Compound, Space group, Case, Method, Remark, Net moment [μB/atom], lab value
trigonal ordered MnSe0.125Te0.875, P3m1, -, DFT (PBEsol), not the ground state, 2.46, -
cubic AlMn2Mo, Fm-3m, -4.5% biaxial strain parallel to (001), LDA (VWN), -, 0.38, -
cubic CoMn, Pm-3m, +1.2% biaxial strain parallel to (110), optB88-vdW, -, 2.02, -
monoclinic Ni10PtFe, C2/m, -1.6% axial strain in the [010] direction, r2SCAN+rVV10, -, 0.91, -
triclinic MoN2F4, P-1, -1.6% axial strain in the [100] direction, r2SCAN+rVV10, -, 0.29, -
tetragonal GaNi2Pd, P4/mmm, -0.8% biaxial strain parallel to (110), r2SCAN meta-GGA, -, 0.23, -
tetragonal AuTiZr2N, P4/mmm, -, HSE06 hybrid DFT, -, 0.25, -
orthorhombic CuGeO3, Pmma, -, MGGAC, not the ground state, 0.20, -
CuV2O6, P-1, -, PBEsol+U, -, 0.11, -
orthorhombic Mo2TiVTe8, Pmm2, -, DFT-LDA, -, 0.02, -
orthorhombic vanadium(IV) selenide, Pnma, -, HSE06 hybrid DFT, -, 0.36, -
Fe4Ir, I4/m, -, GAM, -, 2.47, -
cubic GaMn2Cr, Fm-3m, "+2.4% equibiaxial strain in (001), other strain components zero", SOGGA, doubtful, 0.25, -
Fe3PtN, Pm-3m, -, DFT (PBEsol), -, 1.57, saturation moment per atom 1.58 μB (fcc)
tetragonal Au5RhCr2, I4/mmm, -, DFT (PBEsol), -, 1.01, -
tetragonal AgNiCo, I4mm, -, GAM, -, 0.81, -